We ran r2SCAN on tetragonal B2Nb2Ta (P4/mbm) and found that its CIE 1976 lightness is 78, its a* value is -1, its CIELAB b* is 2 and its chroma in the CIE L*a*b* colour space is 2.

We ran r²SCAN with spin–orbit coupling on orthorhombic Cs2Ni2PtSe4 (Fmmm) and found that its magnitude of the valence-band spin splitting is 0.00 meV, its valence-band spin-splitting strength αv is 0.00 eV Å, its magnitude of the conduction-band spin splitting is 0.00 meV and its linear spin-splitting coefficient of the conduction band is 0.00 eV Å.

We ran r2SCAN on hexagonal AlCuY (P-62m) and found that its elastic stiffness C11 is 139 GPa, its elastic stiffness C12 is 54.4 GPa, its elastic stiffness C13 is 69.0 GPa, its elastic stiffness C33 is 128 GPa and its elastic stiffness C44 is 66.6 GPa.

When orthorhombic AgAsNa2 (Cmcm) is calculated with r2SCAN, the band gap Eg neglecting spin-orbit coupling (r2SCAN) is 1.03 eV.

We ran r2SCAN on rhombohedral BiFrO8S2 (R-3) and found that its in-plane (ab) electron effective mass is 0.82 mₑ and its electron effective mass along [001] is 1.4 mₑ.

We ran r2SCAN on CsRe6S8Br3 (P21/c) and found that its E above hull is 2 meV atom⁻¹, its cohesive energy (E_coh) is 4.93 eV per atom, its ρ_calc is 6.27 g/cc and its DFT+SOC formation energy is -0.815 eV per atom.

We ran r²SCAN shifted to the HSE06 gap on triclinic B8Ca2O15 (P-1) and found that its long-wavelength refractive index is 1.61, its high-frequency relative permittivity is 2.60, its refractive index n (λ = 589 nm) is 1.63, its static electronic birefringence is 0.114, its Δn(589 nm) is 0.143 and its Abbe no. is 31.

When trigonal Be2Cs3F8Na (P-3m1) is calculated with r2SCAN, the valence-band separation Ev1 − Ev2 is 0.00 eV.

We ran r²SCAN+rVV10 on hexagonal La4P3Te (P6_3/mmc) and found that its ρλ along the worst axis is 258 ×10⁻¹⁶ Ω m².

When tetragonal Ge2Pd2Tb (I4/mmm) is calculated with r2SCAN, the ε2 at 0.5 eV excluding the intraband (Drude) term is 36, the ε2 at 0.75 eV excluding the intraband (Drude) term is 34, the ε2 at 1 eV excluding the intraband (Drude) term is 25, the ε2 at 1.25 eV excluding the intraband (Drude) term is 18, the ε2 at 1.5 eV excluding the intraband (Drude) term is 13 and the ε2 at 2 eV excluding the intraband (Drude) term is 9.3.

We ran r2SCAN on monoclinic Ag2NSr6 (P2_1/c) and found that its Drude plasma frequency is 2.18 eV, its √⟨v_F²⟩ is 3.34 ×10⁵ m/s, its electrical resistivity times electron MFP is 36.8 ×10⁻¹⁶ Ω m², its lowest plasma frequency ωp is 2.04 eV, its Drude plasma energy (maximum over directions) is 2.25 eV and its ρλ product along the best axis is 34.8 ×10⁻¹⁶ Ω m².

We ran r²SCAN+rVV10 on Na3PrAc2Te6 (C2/m) and found that its hole mass mh at 20 degrees from [10−1] is 0.46 mₑ, its mh* along b is 1.9 mₑ and its hole mass mh at 21 degrees from [101] is 1.9 mₑ.

We ran r²SCAN shifted to the HSE06 gap on warwickite-type BGaMgO4 and found that its long-wavelength refractive index is 1.73, its high-frequency relative permittivity is 3.00, its refractive index n (λ = 589 nm) is 1.75, its static electronic birefringence is 0.043, its Δn(589 nm) is 0.045 and its Abbe no. is 65.

We ran r2SCAN on trigonal BaO6Os2 (P-31m) and found that its Neel temperature is 396 K, its magnetic ordering temperature in the mean-field approximation is 1010 K and its Curie–Weiss temperature is -1080 K.

We ran r²SCAN shifted to the HSE06 gap on tetragonal CsF8Re (P4/nmm) and found that its long-wavelength refractive index is 1.66, its high-frequency relative permittivity is 2.74, its refractive index n (λ = 589 nm) is 1.68, its static electronic birefringence is 0.038, its Δn(589 nm) is 0.037 and its Abbe no. is 32.

When monoclinic Br6FeRbY (C2) is calculated with r²SCAN+U+rVV10, the nearest-neighbour Fe–Br distance is 2.64 Å, the nearest-neighbour Y–Br distance is 2.78 Å and the nearest-neighbour Rb–Br distance is 3.36 Å.